r²SCAN molecular dynamics predicts that one impact of a neutral 25 eV Kr atom on pristine monoclinic HfO2(-111) (0 K slab, normal-incidence trajectory whose line lies 0.80 Å from O 1.2 Å under the top and 1.59 Å from Hf 1.2 Å under the top) (remark: not checked against measurements; one trajectory, not a mean) has a Kr kinetic energy after reflection of 3.46 eV, an energy ratio E1/E0 of the scattered Kr projectile of 13.8 %, an angle between the outgoing direction of the reflected Kr and the surface normal of 24 ° and an angular deflection of the scattered krypton from its initial direction of 156 °.